r2SCAN+rVV10 gives a Rh dopant on a B site in hexagonal boron nitride a Bader charge on Rh for defect charge state q = +2 of 1.23 e, a Bader charge on Rh for defect charge state q = +1 of 1.13 e, a Bader charge on Rh for defect charge state q = 0 of 0.93 e, a Bader charge on Rh for defect charge state q = -1 of 0.71 e and a Bader charge on Rh for defect charge state q = -3 of 0.27 e.